Calculated properties

compound	symmetry	system	theory	remark	result
Cs₁₀Mg₇Zn₃As₁₀	P4̄m2	-	r²SCAN+rVV10	-	ΔHf -0.8 eV atom⁻¹
MgHf₃N₄(100) surface	I4/mmm	-	RPBE	-	RPBE adsorption energy of H -0.18 eV
Nb₄WSi₃	I4/mcm	-	r²SCAN	-	cell volume per atom 16 A^3/atom
CsXe₃₄I(303̄4) surface	P6̄m2	-	r²SCAN+rVV10	perhaps lowered by a distortion	surface formation energy 0.1 J m⁻²
Lu₄Co₆NiGa	R3̄m	-	r²SCAN	-	cell volume per atom 15 A^3/atom
Ba₃Sc₂O₆	I4/mmm	-	r²SCAN	-	bulk modulus K 102 GPa
Ru₃OsGeSi₃(010) surface	P2₁	-	r²SCAN	may be polar	surface formation energy 2.1 J m⁻²
Cu6Hg3Sb4S12	R3	(11-20) surface	r²SCAN	-	surface formation energy 0.4 J m⁻²
Ag3O	P-31m	-	r²SCAN	-	crystal density 9.25 g/cm³; decomposition energy (negative if stable) -17 meV atom⁻¹; cohesive energy 2.99 eV atom⁻¹; DOS at EF 0.14 per eV per atom
PbCu₁₆In₈B₇Se₃₁Cl	P1	-	r²SCANh	-	cell volume per atom 21 A^3/atom
Er₂ScNi₂	R3̄	-	r²SCAN	-	ΔHf -0.4 eV atom⁻¹
Pt₃AsSe₅	P31m	-	r²SCAN	-	net spin moment 0.0 Bohr magnetons per atom